{"formula": "ScCd2Zn", "sg": "Fm-3m", "case": "on the lattice of ScAu2Zn", "xc": "mBEEF", "average DOS within approximately ±0.2 eV of the Fermi level [states/eV per atom]": 0.299, "average band velocity magnitude at E_F [10⁵ m/s]": 8.116}
{"formula": "B2 RhIn", "case": "+1% uniaxial strain along [111]", "xc": "DFT (PBEsol)", "average DOS within approximately ±0.2 eV of the Fermi level [states/eV per atom]": 0.611, "average band velocity magnitude at E_F [10⁵ m/s]": 3.803, "strain-induced change in total energy [meV/atom]": 1.066, "tension-positive uniaxial stress [GPa]": 2.124}